Formula & System & Theory & Remark & Shortest bond length Cl-Hf (to the surface) [Å] & Longest bond length Cl-Hf (to the surface) [Å] & Height above the adsorbate-free surface's top heavy atom [Å] \\
\hline
clean (-111)-oriented monoclinic HfO2 surface & Cl atom (bonded to 3 Hf of the surface) of the adsorbed product of the step HfCl3* → HfCl2* + Cl* (earlier: HfCl4 dissociates at its bond to Cl), adsorbate coverage of 0.76 per nm² & r2SCAN+rVV10 & the product may have lower forms & 2.65 & 2.97 & 0.7 \\